First-principles data

hexagonal LiZnSb was studied in HSE, where its computed bandgap energy equals 1.0 eV. Within PET-OMat-S (machine-learned potential), Fe5Ga (C2/m) (+1.6% uniaxial strain along [010]) is found to have a lowest Γ-point phonon frequency excluding acoustic modes (imaginary reported as negative) of 122.3 cm-1. Within r²SCAN, Ag2CoSn (P63/mmc) is found to have a computed bandgap energy of 0.0 eV. Within AM05, Y3NiAg2 (C2/m) is found to have a D(E) averaged from about 0.4 eV below to about 0.4 eV above E_F of 0.750 states/eV per atom. rock-salt SnTe (+1% uniaxial strain along [110]) was studied in GGA-PBEsol (remark: without LO-TO splitting), where its ω_max(Γ) equals 29 cm-1. Measurements on unstrained SnTe (rock salt, Fm-3m) find a zone-centre TO phonon of 3.2 meV (4 K). Cd3Be2SeTe4 (I-4m2) was studied in r²SCAN, where its formation energy from the elements equals -0.5 eV atom⁻¹. Within GGA-PBEsol, SrAg5In (I-4m2) (remark: without LO-TO splitting) is found to have an ω_max(Γ) of 197 cm-1. La5In (P4/mmm) was studied in r²SCAN, where its bulk modulus K equals 26 GPa. Mg2CdZnS4 (R3m) was studied in SevenNet-l3i5 (machine-learned potential) (remark: without LO-TO splitting), where its ω_max(Γ) equals 380 cm-1. Mg4ZnO5 (I4/mmm) (at 6 GPa) was studied in GGA-PBEsol, where its lowest Γ-point phonon frequency excluding acoustic modes (imaginary reported as negative) equals 135.9 cm-1, its Tr(κ_L)/3 at 300 K equals 26.91 W m-1 K-1, its κ_L (⊥ c, 300 K) equals 30.26 W m-1 K-1 and its Tr(κ_L)/3 at 300 K with zero isotopic mass variance equals 28.53 W m-1 K-1. Within MS2, Zr2Si (I4/mcm) is found to have a D(E) averaged from about 0.2 eV below to about 0.2 eV above E_F of 0.499 states/eV per atom. RaBi2O6 (P-31m) was studied in revPBE0, where its computed direct band gap equals 3.437 eV. B19 TiPd (Pmma) was studied in GGA-PBEsol, where its lowest Γ-point phonon frequency excluding acoustic modes (imaginary reported as negative) equals 79.24 cm-1. KLiCu2Br4 (I222) (-0.5% uniaxial strain along [010]) was studied in HISS, where its computed bandgap energy equals 4.0 eV. Within HSE12s+SOC, Zr2Pt3Al (R-3m) is found to have a computed bandgap energy of 0.0 eV. NaYIn2Cl6 (R3) was studied in GGA-PBEsol, where its elastic stiffness coefficient c33 equals 16.42 GPa, its elastic stiffness coefficient c44 equals 7.76 GPa, its ν_VRH equals 0.348, its isotropic aggregate V_P equals 2.784 km s⁻¹, its polycrystalline transverse sound velocity equals 1.345 km s⁻¹ and its elastic Debye temperature θ_D equals 146.8 K.